DFT results

Crystal	System	Method	Remark	Initial-state Zn 1s core-level binding energy shift relative to the Zn average in the defect-free film [eV]	Zn 1s binding energy shift in the initial-state approximation, relative to the same atom without the defect [eV]
amorphous InGaZnO4	Zn atom (bonded to 4 O; 3.69 Å from the defect) at an O vacancy (charge +2; the missing O was bonded to 1 Ga and 2 Zn; nearest metals Zn at 1.9 Å, Ga at 2.1 Å, Zn at 2.6 Å, Zn at 2.8 Å and Zn at 3.3 Å)	r²SCAN	not checked against measurements; a learned potential made the glass; without the cell's charged background, about 0.2 eV higher per unit of positive charge; with the core hole its sign may differ	0.10	0.09
amorphous phase of In-Ga-Zn-O with 1:1:4 cation stoichiometry	Zn atom (bonded to 3 O; to 4 O without the defect; 1.72 Å from the defect) at an O vacancy (charge 0; the missing O was bonded to 1 In and 3 Zn; nearest metals Zn at 1.5 Å, Zn at 1.7 Å, In at 1.9 Å, Zn at 2.5 Å and Zn at 3.6 Å)	r²SCAN	not checked against measurements; a learned potential made the glass; with the core hole its sign may differ	0.49	0.69
amorphous indium zinc oxide with an atomic In:Zn ratio of 1:1	Zn atom (bonded to 3 O; to 4 O without the defect; 2.11 Å from the defect) at an O vacancy (charge 0; the missing O was bonded to 2 In and 2 Zn; nearest metals Zn at 1.6 Å, In at 2.0 Å, Zn at 2.1 Å, In at 2.3 Å and Zn at 3.4 Å)	r²SCAN	not checked against measurements; a learned potential made the glass; it may ionize in a larger cell; with the core hole its sign may differ	1.12	0.81
amorphous indium zinc oxide with an atomic In:Zn ratio of 1:3	Zn atom (bonded to 4 O; 3.58 Å from the defect) (the lower in shift of 2 such) at interstitial H (charge -1; as H on metal; nearest metals Zn at 1.7 Å, Zn at 1.7 Å, Zn at 2.6 Å, Zn at 2.6 Å and Zn at 2.7 Å)	r²SCAN	not checked against measurements; a learned potential made the glass; usually not the lowest form at this charge; without the cell's charged background, about 0.2 eV higher per unit of positive charge; with the core hole its sign may differ	-0.33	-0.01
amorphous phase of In-Ga-Zn-O with 1:1:2 cation stoichiometry	Zn atom (bonded to 3 O and 1 H; to 4 O without the defect; 1.77 Å from the defect) at an O vacancy holding one H (charge +1; as H on metal; the missing O was bonded to 1 In, 1 Ga and 2 Zn; nearest metals Zn at 2.0 Å, Zn at 2.0 Å, In at 2.2 Å, Ga at 2.5 Å and Zn at 3.4 Å)	r²SCAN	not checked against measurements; a learned potential made the glass; without the cell's charged background, about 0.2 eV higher per unit of positive charge; with the core hole its sign may differ	0.89	0.71
amorphous gallium zinc oxide with an atomic Ga:Zn ratio of 1:5	Zn atom (with a share of the trapped electrons; neighbours O at 1.97, 1.97 and 2.17 Å; nearest metal Zn at 2.53 Å; 2.25 Å from the defect) at an O vacancy (charge 0; the missing O was bonded to 4 Zn; nearest metals Zn at 1.5 Å, Zn at 1.6 Å, Zn at 2.3 Å, Zn at 2.4 Å and Zn at 3.6 Å)	r²SCAN	not checked against measurements; a learned potential made the glass; with the core hole its sign may differ	0.66	0.43
amorphous indium zinc oxide with an atomic In:Zn ratio of 1:5	Zn atom (bonded to 4 O; 3.92 Å from the defect) at an O vacancy (charge 0; the missing O was bonded to 4 Zn; nearest metals Zn at 1.4 Å, Zn at 1.7 Å, Zn at 2.1 Å, Zn at 2.5 Å and Zn at 3.6 Å)	r²SCAN	not checked against measurements; a learned potential made the glass; with the core hole its sign may differ	0.25	0.04
amorphous In-Ga-Zn oxide (In:Ga:Zn = 2:3:1)	Zn atom (bonded to 4 O; 3.53 Å from the defect) at an O vacancy holding one H (charge -1; as H on metal; the missing O was bonded to 1 In and 2 Ga; nearest metals Ga at 2.0 Å, In at 2.1 Å, Ga at 2.2 Å, Ga at 2.6 Å and Ga at 3.4 Å)	r²SCAN	not checked against measurements; a learned potential made the glass; it may ionize in a larger cell; metals trap two of the electrons, and in HSE06 such forms are almost never as stable as charge +1; without the cell's charged background, about 0.2 eV higher per unit of positive charge; with the core hole its sign may differ	-0.55	-0.25
amorphous phase of In-Ga-Zn-O with 4:2:3 cation stoichiometry	Zn atom (bonded to 4 O; 2.37 Å from the defect) at interstitial H (charge +1; as a hydroxyl; nearest metals Zn at 2.4 Å, In at 2.4 Å, In at 2.7 Å, In at 2.8 Å and In at 3.0 Å)	r²SCAN	not checked against measurements; a learned potential made the glass; without the cell's charged background, about 0.2 eV higher per unit of positive charge; with the core hole its sign may differ	0.14	0.15
amorphous Ga-Zn oxide (Ga:Zn = 1:2)	Zn atom (bonded to 4 O; 2.57 Å from the defect) at interstitial H (charge -1; as H on metal; nearest metals Zn at 1.6 Å, Zn at 1.6 Å, Zn at 2.6 Å, Zn at 2.8 Å and Zn at 3.5 Å)	r²SCAN	not checked against measurements; a learned potential made the glass; usually not the lowest form at this charge; includes a lasting rearrangement of the glass; without the cell's charged background, about 0.2 eV higher per unit of positive charge; with the core hole its sign may differ	0.18	-0.15